Formula  Symmetry  Case  Method  Result
AuAg4  Immm  -  EAM (force field)  lowest Γ-point phonon frequency excluding acoustic modes (imaginary reported as negative) 51.96 cm⁻¹
AcBr2I  Cmcm  +1% uniaxial strain along [010]  DFT-r2SCAN  lowest Γ-point phonon frequency excluding acoustic modes (imaginary reported as negative) 39.94 cm⁻¹; average electronic part of the relative permittivity 4.247; static refractive index n(0) averaged over directions 2.061
WSn2  I4/mcm  -  DFT-PBEsol  lowest Γ-point phonon frequency excluding acoustic modes (imaginary reported as negative) 101.3 cm⁻¹; basal-plane ρ<sub>e</sub>-ph at 300 K 17.82 μΩ-cm; phonon-limited electrical resistivity ρ<sub>c</sub> at 300 K 24.06 μΩ-cm; EPC constant λ 0.187; electronic MFP λ<sub>e</sub> (T = 300 K) 11.30 nm
trigonal Sc<sub>3</sub>HfSn<sub>2</sub>C<sub>2</sub>  #156  -  DFT-PBEsol  lowest Γ-point phonon frequency excluding acoustic modes (imaginary reported as negative) 59.84 cm⁻¹; basal-plane ρ<sub>e</sub>-ph at 300 K 13.46 μΩ-cm; phonon-limited electrical resistivity ρ<sub>c</sub> at 300 K 278.1 μΩ-cm; EPC constant λ 0.278; electronic MFP λ<sub>e</sub> (T = 300 K) 9.617 nm
tetragonal B<sub>5</sub>N<sub>2</sub>P<sub>2</sub>As  #119  -  MACE-MPA-0 (machine-learned potential)  lowest Γ-point phonon frequency excluding acoustic modes (imaginary reported as negative) 149.5 cm⁻¹
rhombohedral ZrTi<sub>3</sub>Mo<sub>6</sub>Cr<sub>2</sub>  #160  on the lattice of Hf3ZrMo6Cr2  DFT-r2SCAN  lowest Γ-point phonon frequency excluding acoustic modes (imaginary reported as negative) 103.1 cm⁻¹
hexagonal Zr<sub>2</sub>NbC  #187  -  DFT-PBEsol  lowest Γ-point phonon frequency excluding acoustic modes (imaginary reported as negative) -97.41 cm⁻¹
tetragonal V<sub>3</sub>Al  #123  -2.4% biaxial strain in the (100) plane  MACE-MPA-0 (machine-learned potential)  lowest Γ-point phonon frequency excluding acoustic modes (imaginary reported as negative) 144.1 cm⁻¹
tetragonal HfCo<sub>2</sub>Cu  #123  on the lattice of HfRh2Cu  DFT-r2SCAN  lowest Γ-point phonon frequency excluding acoustic modes (imaginary reported as negative) 118.6 cm⁻¹
CoNi2InSb  P3m1  -  DFT-PBEsol  lowest Γ-point phonon frequency excluding acoustic modes (imaginary reported as negative) 80.25 cm⁻¹; basal-plane ρ<sub>e</sub>-ph at 300 K 12.14 μΩ-cm; phonon-limited electrical resistivity ρ<sub>c</sub> at 300 K 47.33 μΩ-cm; EPC constant λ 0.289; electronic MFP λ<sub>e</sub> (T = 300 K) 6.438 nm
trigonal beryllium telluride  #164  -  optB86b-vdW  lowest Γ-point phonon frequency excluding acoustic modes (imaginary reported as negative) 38.32 cm⁻¹
BiFrN2  Fd-3m, no. 227  -  LDA+SOC  lowest Γ-point phonon frequency excluding acoustic modes (imaginary reported as negative) -253.9 cm⁻¹
hexagonal MnCuGa  #194  +2.4% biaxial strain in the (11-20) plane  SevenNet-l3i5 (machine-learned potential)  lowest Γ-point phonon frequency excluding acoustic modes (imaginary reported as negative) 48.72 cm⁻¹
cubic K<sub>2</sub>NaBi  #216  -  PET-OMat-S (machine-learned potential)  lowest Γ-point phonon frequency excluding acoustic modes (imaginary reported as negative) 61.82 cm⁻¹
Pd6GeSi2  P-6  -  DFT-PBEsol  lowest Γ-point phonon frequency excluding acoustic modes (imaginary reported as negative) 59.20 cm⁻¹; basal-plane ρ<sub>e</sub>-ph at 300 K 21.13 μΩ-cm; phonon-limited electrical resistivity ρ<sub>c</sub> at 300 K 18.42 μΩ-cm; EPC constant λ 0.290; electronic MFP λ<sub>e</sub> (T = 300 K) 10.31 nm
tetragonal ScGe<sub>2</sub>TaO<sub>8</sub>  #119  -  DFT-PBEsol  lowest Γ-point phonon frequency excluding acoustic modes (imaginary reported as negative) 99.62 cm⁻¹; average electronic part of the relative permittivity 4.759; directionally averaged lattice thermal conductivity κ<sub>L</sub> at 300 K 8.578 W/mK; κ<sub>ph</sub>(300 K) perpendicular to the c axis 8.064 W/mK; c-axis lattice thermal conductivity at 300 K 9.605 W/mK; Tr(κ<sub>L</sub>)/3 at 300 K with zero isotopic mass variance 8.618 W/mK